DFT results

Within SevenNet-l3i5 (machine-learned potential), MgZnGe<sub>2</sub>O<sub>6</sub> (R3) is found to have a volume of 10 Å^3/atom.
WMoN2 (P3m1) (-1% biaxial strain in the (0001) plane) was studied in PET-OMat-S (machine-learned potential), where its volume equals 10 Å^3/atom.
ScGaAl<sub>2</sub>N<sub>4</sub> (P-42m) was studied in PBEsol, where its effective mass of electrons equals 0.31 m0.
Ge<sub>4</sub>HfSnO<sub>8</sub> (P2/m) was studied in r²SCAN, where its effective mass of electrons equals 0.61 m0.
Within PBE, ZnPdO<sub>2</sub> (Pmna) is found to have a volume of 13 Å^3/atom.
Within PBE+U, AgMnAlF<sub>6</sub> (P4<sub>2</sub>nm) is found to have a volume of 13 Å^3/atom.
Within PBEsol, MnFeCo<sub>2</sub>Ni<sub>4</sub> (Pmm2) ((001) plane strained biaxially by +2.25%, remaining dimensions unchanged) is found to have an average nearest-neighbor distance ⟨d<sub>NN</sub>⟩ of 2.478 angstrom, a shortest Ni–neighbor distance in the first coordination shell of 2.460 angstrom and a d<sub>max</sub> from Ni to its first coordination shell of 2.521 angstrom.
BaSrMn<sub>2</sub>O<sub>5</sub> (Pmc2<sub>1</sub>) (FM state) was studied in TPSS (remark: doubtful: the gap is so narrow that the bands may be crossed or inverted), where its computed band gap equals 0.1 eV.
Within HSE06, beta-GaN is found to have a computed band gap of 3.2 eV. When it is measured, the band gap is 3.3 eV (cubic).
Within PBEsol, Pb<sub>2</sub>BeS<sub>2</sub>Se (P3m1) is found to have a D<sub>calc</sub> of 6.860 g/cm3, an average nearest-neighbor distance ⟨d<sub>NN</sub>⟩ of 2.591 angstrom, an a of 3.831 angstrom, a c-axis lattice parameter of 10.79 angstrom and an average Be-site bond length (6 nearest neighbors) of 2.639 angstrom.
Within PBE+D3(BJ), InS (R3m) (keeping the InSe lattice) is found to have a computed E<sub>g</sub>^dir of 0.379 eV. In experiments on unstrained InS (β, orthorhombic), the smallest direct gap is 2.58 eV.
Within PBE, Sr2PbHfO6 (Pmm2) is found to have a D<sub>calc</sub> of 7.237 g/cm3, an average nearest-neighbor distance ⟨d<sub>NN</sub>⟩ of 2.187 angstrom, an a of 4.190 angstrom, a b-axis lattice constant of 8.406 angstrom, a c-axis lattice parameter of 4.280 angstrom and an average Pb-site bond length (6 nearest neighbors) of 2.143 angstrom.